Computed values

DFT (r2SCAN) run on tetragonal SrCaLa₄C₂Sn₂ [I4/mmm, #139] (remark: doubtful: the cell and its end members may not have kept one structure) finished: E_mix (ref. CaLa₂CSn and SrLa₂CSn, both P4/mmm) = 2.510 meV/atom